Formula, Symmetry, System, Functional, Remark, Result
aluminum substituting for zirconium near the interface of amorphous ZrO2 on amorphous Al2O3, -, "layer: amorphous ZrO2, distance from interface 1: 2.7 Å, bonded atoms: 8 O", r2SCAN, one site in one model; a metastable level in HSE06; includes a wider rearrangement of the stack; involves a charge at which the stack's own anions bond to each other; the same calculation in HSE06 missed its lab check, thermodynamic transition level ε(+1/0) relative to the valence band maximum of amorphous ZrO2 1.05 eV
reaction MoH2Cp2* → MoH2(cyclo[CCHCHCHCH])(Cp)* + H* on Mo(321) precovered with 10.8 NH per nm², -, periodic surface cell of 1.67 square nanometres, harmonic transition-state theory on RPBE//rev-vdW-DF2, "a pose with a barely broken bond is lower; an adsorbed state may be short-lived; may be too fast, as any rise to the separated fragments isn't counted; the reactant is unbound in this method, so this means little", "200 °C forward rate constant, log10(k/s⁻¹) -17.1; 300 °C forward rate constant, log10(k/s⁻¹) -12.1; 400 °C forward rate constant, log10(k/s⁻¹) -8.6"
Cu, Fm-3m, "solute Bi on the (100) surface, unreconstructed, with the step along [011], on the vicinal (9 -1 1) surface with terraces 11.4 Å wide, one Bi per 7.6 Å of step, with Bi in place of a step-edge Cu atom", PBEsol, converged only to about 0.04 eV, work-function shift Δφ with respect to the clean surface -0.09 eV
amorphous In-Ga oxide (In:Ga = 1:2), -, "O atom (neighbours Ga at 1.88 Å (which has 4 O), Ga at 1.93 Å (4 O), In at 2.15 Å (5 O); 2.35 Å from the defect) at interstitial H (charge -1; as H on metal; nearest metals Ga at 1.6 Å, Ga at 1.8 Å, Ga at 2.9 Å, Ga at 3.1 Å and In at 3.2 Å)", LAK on r2SCAN geometries, such values missed their lab check; a learned potential made the glass; usually not the lowest form at this charge; includes a lasting rearrangement of the glass, ¹⁷O NMR quadrupolar coupling parameter C_Q 3.87 MHz; ηQ 0.46
wurtzite ZnO, P63mc, "Ag on Zn's site next to N on O's site, charge 0, spin 1, about C1 symmetry, nucleus: N with 3 Zn at 1.97 to 2.08 Å and 1 Ag at 2.02 Å, part of the defect and with the most spin", DD-PBE0 on HSE06 geometries, the ground state is unsure, isotropic hyperfine parameter A_iso of ¹⁴N 15.9 MHz; nitrogen-14 anisotropic hyperfine parameter (A∥ − a)/2 -12.9 MHz; e²Qq/h (¹⁴N) -4.51 MHz; site spin magnetisation (Voronoi-cell integration) 1.024 electrons
wurtzite GaN, -, "calcium replacing gallium next to fluorine replacing nitrogen, charge 0, spin 1/2, about C1 symmetry, nucleus: Ga with 3 N at 1.96 Å, with the most spin", HSE06, this charge is never the stable one; the isotropic part lacks core polarization, ⁶⁹Ga principal hyperfine coupling constant (smallest in magnitude) 2011 MHz; middle principal value of A(⁶⁹Ga) by magnitude 2013 MHz; principal value of A(⁶⁹Ga) with the greatest magnitude 2307 MHz
8-formula-unit perovskite SrHfO3 supercell with 1 Bi_Sr and 1 K_Sr, -, "min-energy config. found, stress = 0, SG Pm, axes apc ≤ bpc ≤ cpc", PBEsol, "the same calculation in r2SCAN+rVV10 missed its lab check; the cell is polar, so this may be a frozen ferroelectric's response", ω_soft (E ∥ a) 38 cm^-1; soft-mode frequency along the b axis 44 cm^-1; soft TO mode frequency for E ∥ c 59 cm^-1; soft-mode fraction of the ionic dielectric constant along a 0.37; soft-mode fraction of the ionic dielectric constant along b 0.35; fractional soft-mode contribution to ε_ion along c 0.15
amorphous In-Ga-Zn oxide (In:Ga:Zn = 1:4:1), -, "Ga atom (bonded to 5 O at 1.86 to 2.00 Å), defect-free, quenched sample 3", r2SCAN with semicore states, such values missed their lab check; a learned potential made the glass, C_Q (e²qQ/h) of ⁷¹Ga 11.5 MHz